Calculated properties

At the r²SCAN shifted to the HSE06 gap level, sodium scandium diphosphate (P2₁/c, monoclinic) shows a refractive index at long wavelengths of 1.60, an electronic permittivity of 2.56, a refractive index at 589 nm of 1.61, a birefringence at long wavelengths of 0.013, a birefringence at 589 nm of 0.014 and a Abbe number of 65. According to r²SCAN+rVV10 shifted to the HSE06 gap, RbTb₂Ag₃Te₅ (rubidium terbium silver telluride) (Cmcm, orthorhombic) has a refractive index at long wavelengths of 2.91, an electronic permittivity of 8.47, a refractive index at 589 nm of 3.60, a birefringence at long wavelengths of 0.182, a birefringence at 589 nm of 0.284 and an onset of direct absorption at 1 per μm of 2.05 eV. According to r²SCAN+U shifted to the HSE06 gap, Ba₄Co₆F₁₉ (barium cobalt fluoride) (C2, monoclinic) has a refractive index at long wavelengths of 1.63, an electronic permittivity of 2.65, a refractive index at 589 nm of 2.37, a birefringence at long wavelengths of 0.180, a birefringence at 589 nm of 2.336 and an onset of direct absorption at 1 per μm of 2.09 eV. At the r²SCAN+rVV10 shifted to the HSE06 gap level, La₂SnSe₄ (lanthanum tin selenide) (C2/m, monoclinic) shows a refractive index at long wavelengths of 2.89, an electronic permittivity of 8.33, a refractive index at 589 nm of 3.58, a birefringence at long wavelengths of 0.156, a birefringence at 589 nm of 0.419 and an onset of direct absorption at 1 per μm of 1.82 eV.